Simulation summary

compound, symmetry, system, method, remark, formation energy per atom [eV/atom]
LuGaCl6, C2, -, PBEsol, doubtful: it includes the strain energy of another functional's geometry, -1.76
cesium magnesium fluoride (CsMgF3), Pm-3m, initial symmetry I4/mcm, RPA@r2SCAN, -, -3.46
MgAu2F12, P-4m2, -, rev-vdW-DF2, -, -1.33
Ba2Pt3AgSn4, P-4m2, -, AM05, -, -0.69
YPt2Sn, P6_3/mmc, -, optB88-vdW, doubtful: it includes the strain energy of another functional's geometry, -0.98
CuAuAgIn, F-43m, -, MACE-MPA-0 (machine-learned potential), -, -0.01
HfZr2Ge2, P3m1, -, r²SCAN, -, -0.31
NaAgGaAlO4, I-4, "I-4 ordering, 33% unlike pairs", SevenNet-l3i5 (machine-learned potential), -, -1.88
Ba2NdRuO6, Fm-3m, -, SevenNet-l3i5 (machine-learned potential), -, -2.35
Cs2Ca2PAs, P4mm, -, MACE-MPA-0 (machine-learned potential), -, -0.83
ZnAl2SnN4, Cm, -, PBEsol, -, -0.71
BeAg2GeTe3S, P1, -, HSE06, -, -0.30
MgCd2Hg2S5, R3m, -, HSE06, -, -0.69
PdAu6In2, C2/m, -, HSE06, doubtful: it includes the strain energy of another functional's geometry, -0.24
LiBa2AgP2, P-6m2, -, SevenNet-0 (machine-learned potential), -, -0.87
FrK2AgAu2As2, C2/m, -, HSE06, -, -0.51
Sn3CuAu2, R-3c, -, WC, doubtful: it includes the strain energy of another functional's geometry, -0.17
Cs2InCrCl6, Fm-3m, -, HSE06, not the ground state, -1.65
Zr2Nb2B3, C2/m, -, PET-OMat-S (machine-learned potential), -, -0.43
BaNaBiTe3, P2_1/m, -, r²SCAN, -, -1.04
Co4RuNi, P-6m2, -, PBEsol, -, 0.08
BaCa3Ni6Cu2, R3m, -, PBEsol, -, -0.08
Ti4N3O, Cmmm, -, r²SCAN, -, -2.16
Sc5In4Sn, P4/mmm, -, r²SCAN, -, -0.54
Hf3Co2Pt2Si5, Pmm2, -, MACE-MPA-0 (machine-learned potential), -, -0.72
TlCdCrCl6, P312, -, SevenNet-0 (machine-learned potential), -, -1.19
Ag2SnSiTe4, P1, -, PBEsol, -, 0.00
MnFe4Pt15, P4/mmm, -, SOGGA, doubtful: it includes the strain energy of another functional's geometry, -0.19
SrZnIn, C2/m, -, PBEsol, -, -0.37
ZrAlMoN3, I4mm, -, r²SCAN, -, -1.16
Mn6Cu2In, Immm, -, BLYP, not the ground state; doubtful: it includes the strain energy of another functional's geometry, 0.33
SnIr3O8, Immm, -, r²SCAN, -, -1.12